DFT results

* CoNiAlSi2 [Cm]: HSE06 hybrid DFT (remark: doubtful: it includes the strain energy of another functional's geometry) energy relative to the P2/c order 6.974 meV/atom